LaFe3Sn2 in P6/mmm (on the lattice of LaRu3Sn2) was studied in WC, where its net magnetic moment μ equals 1.05 μB per atom.

Co3 Li4 O8 Ru1 in R-3m was studied in PBE+U, where its net magnetic moment μ equals 0.69 μB per atom.

Cr2 F8 Sr1 in C2/m was studied in PBE+U, where its net magnetic moment μ equals 0.00 μB per atom.

Ca1 Co4 Cr3 O12 in Im-3 was studied in r2SCAN, where its net magnetic moment μ equals 0.80 μB per atom.

Co2 Nb1 in P-3m1 (fixed VCo2 cell) was studied in LAK, where its net magnetic moment μ equals 0.97 μB per atom.

Within HSE06, Fe1 K1 Te2 in C2/c (+3% biaxial strain parallel to (010), zero out-of-plane strain) is found to have a net magnetic moment μ of 0.00 μB per atom.

O6 Re1 Sc1 Sr2 in Fm-3m (biaxial ε∥ = +0.75%, (001) plane) was studied in optB86b-vdW (remark: doubtful), where its net magnetic moment μ equals 0.07 μB per atom.

Fe2CoNi in P4/mmm (-2.25% biaxial strain in the (001) plane, other dimensions held) was studied in PBE, where its net magnetic moment μ equals 1.95 μB per atom.